Computed values

## CoTa/a-SiO$_{2}$ gate stack
r2SCAN with HSE06 band edges results
remark: a learned potential made the glass; doubtful
barrier height Φ$_{Bp}$: 5.135 eV

## largely disordered CaPt/a-Al$_{2}$O$_{3}$ gate stack, with 2 O/nm² at the interface
r2SCAN with HSE06 band edges results
remark: a learned potential made the glass; doubtful
barrier height Φ$_{Bp}$: 4.834 eV

## Rh3Mn on amorphous Al2O3
r2SCAN with HSE06 band edges results
remark: a learned potential made the glass; doubtful
barrier height Φ$_{Bp}$: 3.763 eV

## crystalline HfTaN$_{2}$/a-Al$_{2}$O$_{3}$ gate stack, with 4.5 O/nm² at the interface
r2SCAN with HSE06 band edges results
remark: a learned potential made the glass; doubtful
barrier height Φ$_{Bp}$: 3.81 eV